The (001) surface of La5P4As in Immm (10.6 Å film) was studied in hybrid DFT (HSE06), where its calculated band gap equals 0.00 eV. Within DFT (r2SCAN), a V_Al[0] center (site 1 of 6) in CoNiAl6 in R3m, rhombohedral (32-atom host supercell, chemical potentials taken from the elemental phases) (remark: doubtful: it includes the strain energy of another functional's geometry) is found to have a formation energy of 0.78 eV. Within DFT (r2SCAN), an Y_Mg center in chalcopyrite magnesium silicon arsenide in I-42d, tetragonal (sublattice concentration 1/16) is found to have a lattice constant a of 5.955 Å, a lattice constant c of 10.63 Å, a mean distance from the doped site to its 4 nearest neighbours of 2.771 Å and a change in volume per atom of 0.694 %. Within hybrid DFT (HSE06), SrZnCl4 in I41/a, tetragonal is found to have a calculated band gap of 5.92 eV. Within DFT (PBEsol), Y2Sc2AlN5 in C2/m, monoclinic is found to have a shear modulus (Hill average) of 126.0 GPa, a Young's modulus (Hill average) of 310.2 GPa, a Poisson's ratio (Hill average) of 0.231, a longitudinal speed of sound in a polycrystal of 8.422 km/s and a transverse speed of sound in a polycrystal of 4.983 km/s. Within DFT (PBEsol), a V_Au[0] center (next to 1 Au, 4 Cu, 4 Sb and 1 Sn) in Au2Cu2SnSb in I4mm, tetragonal (30-atom host supercell) is found to have a density of states within about 0.4 eV of the Fermi level of 0.347 states/eV per atom. Within r2SCAN+SOC, Pt3In in I4/mmm, tetragonal is found to have a density of states within about 0.2 eV of the Fermi level of 0.771 states/eV per atom and a mean Fermi velocity of 3.296 10⁵ m/s. An Au_Pb center in K2PbSeTe in P-1, triclinic (sublattice concentration 1/6) was studied in hybrid DFT (HSE06), where its lattice constant a equals 9.441 Å, its lattice constant b equals 4.520 Å, its lattice constant c equals 9.906 Å, its mean distance from the doped site to its nearest neighbour equals 2.439 Å and its change in volume per atom equals -1.412 %. Within hybrid DFT (HSE06), KHBr2 (100) in I4/mcm, tetragonal (14.5 Å thick film) is found to have an electron affinity of 1.85 eV. Na5InS4 (100) in P21/m, monoclinic (13.4 Å thick film) was studied in r2SCAN+D3(BJ), where its electron affinity equals 2.02 eV. The (10-10) surface of Ca2MgRh3 in P63/mmc (4.7 Å film) was studied in hybrid DFT (HSE06), where its work function equals 2.75 eV. Within hybrid DFT (HSE06), YZrB4 in P6/mmm, hexagonal (remark: doubtful: it includes the strain energy of another functional's geometry) is found to have a formation energy of -0.88 eV/atom. Within DFT (PBEsol), In4NP3 (11-20) in P3m1, trigonal (10.0 Å thick film) is found to have a calculated smallest direct gap of 0.605 eV. PdFeTe2 in P-3m1, trigonal was studied in DFT (LDA) (remark: doubtful), where its elastic constant C44 equals 37.62 GPa, its Poisson's ratio (Hill average) equals 0.322, its longitudinal speed of sound in a polycrystal equals 3.815 km/s, its transverse speed of sound in a polycrystal equals 1.955 km/s and its elastic Debye temperature equals 244.1 K. Within MACE-MPA-0 (machine-learned potential), Ti3VB4 in Cm, monoclinic is found to have a formation energy of -0.87 eV/atom. Fe2Pd5 in C2/c was studied in DFT (PBEsol), where its lowest optical phonon at the zone centre (negative if imaginary) equals 83.09 cm⁻¹. NbMoN in P4/nmm, tetragonal was studied in DFT (PBEsol), where its density of states within about 0.4 eV of the Fermi level equals 0.324 states/eV per atom. Within hybrid DFT (HSE06), the (110) surface of NiAlP in F-43m (3.8 Å film) is found to have a work function of 4.31 eV. VMoSiGe3 in Cm, monoclinic was studied in DFT (r2SCAN), where its volume equals 14.3 Å³/atom. Within DFT (r2SCAN), a V_In[0] center (site 4 of 4) in ordered In2S1.5Se1.5 in Cm, monoclinic (30-atom host supercell) is found to have a net spin moment of the cell of 1 μB and a largest spin moment on one atom of 0.403 μB. Within DFT (PBEsol), TiTe4 (110) in P4/mcc, tetragonal (18.2 Å thick film) is found to have a work function of 4.35 eV. Hg substituting for In (site 1 of 3) in In6GaSb7 in C2/m (1 in 18) was studied in PET-MAD-S 1.6 (machine-learned potential), where its substitution energy equals 0.51 eV. The (110) surface of AuAgIn in I4mm (15.2 Å film) was studied in DFT (r2SCAN), where its surface energy equals 0.48 J/m2. Experimentally, undoped Cu2SiS3 (phase not stated) has a band gap of 2.56 eV. Within hybrid DFT (HSE06), a Co_Si center in Cu2SiS3 in Cmc21, orthorhombic (25% Co substitution) (remark: doubtful: the moment doesn't fit the electron count, so bands are partly filled on this k-mesh) is found to have a calculated widest gap near the Fermi level of 1.602 eV, a calculated gap between filled and empty levels of 0.000 eV, a net spin moment of the cell of 1.251 μB and a largest spin moment on one atom of 2.256 μB.